Simulation summary

| crystal | system | method | remark | q_IAO(O) in the ground state [e] |
|---|---|---|---|---|
| SiO₂/Al₀.₂₅Ga₀.₇₅N (polar faces) | added O atom (bonded to 2 Al at 1.81 to 1.82 Å and 1 Ga at 1.94 Å; 1.0 Å into the Al0.25Ga0.75N from the interface at the N face (000-1) of Al0.25Ga0.75N) at an N dangling bond (backed by two Al and one Ga) with O in place of the N (charge 0; 1.0 Å into the Al0.25Ga0.75N from the interface at the N face (000-1) of Al0.25Ga0.75N) in a stack | DFT-HSE06 | one small model of the interface | -0.83 |